First-principles data

Crystal; Symmetry; Functional; Mean plasma frequency [eV]
Ba2Pt2I; P63/mmc; r2SCAN+rVV10, from the Fermi surface; 2.33
Y2C2I; #15; r2SCAN, from the Fermi surface; 2.84